formula & symmetry & case & functional & remark & work function [eV] & measured \\
\hline
cobalt (Co) & P63/mmc & (10-12) slab, miscut from (10-11), no reconstruction, short first interlayer spacing on the terrace, second-lowest-energy step-edge termination (PBEsol), minimum coordination number 7 at Co & LDA on rescaled PBEsol geometries & not checked against measurements & 4.9 & Co (phase not stated): work function 5 eV (clean surface in vacuum) \\